DFT results

r2SCAN with HSE06 band edges predicts that Er<sub>3</sub>Si<sub>5</sub> deposited on Si(111), with interfacial N (remark: this method failed its lab check; 4f levels left out) has a barrier height Φ<sub>Bn</sub> of 0.14 eV and a barrier height Φ<sub>Bp</sub> of 0.98 eV.
r2SCAN+rVV10 with HSE06 band edges predicts that the Ru(10-11)/monolayer Sb<sub>2</sub>Te<sub>3</sub> contact (remark: the sheet didn't stay whole; this method failed a lab check: a barrier's change between two contacts, against spectra) has a barrier height Φ<sub>Bn</sub> of 0.049 eV and a barrier height Φ<sub>Bp</sub> of 0.685 eV.
r2SCAN+rVV10 gives Fd-3m La2Hf2O7(110) on Fm-3m Ir(110) (remark: this method missed its lab check) a static relative permittivity of the film normal to the interface of 25.0.
r2SCAN+rVV10 with HSE06 band edges gives the hexagonal Hf<sub>5</sub>Ge<sub>3</sub>(10-10)/cubic GaAs(110) contact (remark: this method failed a lab check: a barrier's change between two metals on one substrate) a barrier height Φ<sub>Bn</sub> of 0.56 eV and a barrier height Φ<sub>Bp</sub> of 0.75 eV.